1. Fe2CoNi (P2/m, no. 10): DFT (LDA) volume 10.2 Å3/atom
2. In3PSb2 (I4/mmm, no. 139), [100] axis strained uniaxially by -0.8%: DFT-r2SCAN length of lattice vector c 17.77 angstrom, mass density 6.630 g/cm3, mean nearest-neighbor separation 2.828 angstrom, shortest Sb–neighbor distance in the first coordination shell 2.969 angstrom, distance from Sb to its farthest first-shell neighbor 3.203 angstrom, average strain perpendicular to the loading direction 0.261 %
3. ordered AlP0.5As0.5 (R3m, no. 160): DFT-PBEsol average electron effective mass 0.31 m₀
4. PbGe2 (P-3m1, no. 164): PET-OMAD-S (machine-learned potential) min. optical phonon freq. at Γ (imag. as negative) 25.27 cm^-1
5. Hf2MoRu3Si3 (Amm2): DFT-r2SCAN E_f -0.79 eV/atom
6. Mg2ZnO3 (P-3m1), +0.8% uniaxial strain along [0001]: rigid-ion Morse (force field) strain energy per atom 0.516 meV per atom, uniaxial stress σ (positive in tension) 2.211 GPa
7. PtTi3Si4 (Amm2, no. 38): MACE-MPA-0 (machine-learned potential) incompressibility 124 GPa
8. GeSb2Se4, sheet: PBE+D2 (remark: doubtful) ionization potential (IP) 4.84 eV
9. ZrSi5N8 (I-4, no. 82), [100] axis strained uniaxially by -1.6%: PET-OMAD-S (machine-learned potential) volume 10.5 Å3/atom
10. Al4TeSeS2, free-standing 2D crystal: B3LYP+D3(BJ)-ATM (remark: doubtful) ionization potential (IP) 6.07 eV
11. BaPbSO6 (F-43m, no. 216): MACE-MPA-0 (machine-learned potential) (remark: without LO-TO splitting) maximum zone-center phonon frequency (no LO-TO splitting) 645 cm^-1
12. Ga2Al3P2As3 (R3m): DFT-PBE lattice constant a 3.991 angstrom, length of lattice vector c 48.91 angstrom, mass density 3.744 g/cm3, mean nearest-neighbor separation 2.428 angstrom